First-principles data

Within PBE, Cr3AsN [I4/mcm] is found to have a density of 7.11 g/cm³, an energy above competing phases of 13 meV/atom, a cohesive energy of 4.43 eV/atom and a states at Fermi level of 0.67 per eV per atom. Within PBE, CeP [Fm3̄m] is found to have a magnetic moment of 0.30 μB/atom. LiLa₄CuO₈ [Cmmm] was studied in PBE, where its magnetic moment equals 0.00 μB/atom. CoGaAl₂O₆ [R3] was studied in r2SCAN+U, where its density equals 5.26 g/cm³ and its energy above competing phases equals 38 meV/atom. Within r2SCAN+rVV10, Pb2OsBr6 [P21/c] is found to have a density of 7.21 g/cm³, an energy above competing phases of 139 meV/atom and a cohesive energy of 3.26 eV/atom. PrFeO₃ perovskite was studied in HSE06, where its density equals 6.78 g/cm³ and its energy above competing phases equals -18 meV/atom. Experimentally, it has a density of 6.789 g/cm³ (perovskite, from unit-cell volume). Within r2SCAN+rVV10, fresnoite-type Ba₂TiGe₂O₈ [P4bm] is found to have a strength of the strongest infrared line of 2084 km/mol per formula unit, a strength per volume of all the infrared lines of 43.57 km/mol per Å³, a share of the strongest infrared line in the strength of all of 24 % and a highest vibration at Γ, without the longitudinal shift of 902 cm⁻¹. Pb₃Tc₄O₁₂ [P4/mmm] was studied in r2SCAN, where its magnetic moment equals 0.00 μB/atom. Zr₂WSn [F4̄3m] was studied in HSE06, where its computed band gap equals 0.07 eV. Ca₃NpN₄ [I4/mmm] was studied in r2SCAN, where its volume equals 14.6 Å³/atom. SrCo₅Ga₆ [P6/mmm] was studied in r2SCAN, where its formation energy equals -0.07 eV/atom. Na₂ZrSe₃ [C2/m] was studied in r2SCAN, where its formation energy equals -1.55 eV/atom.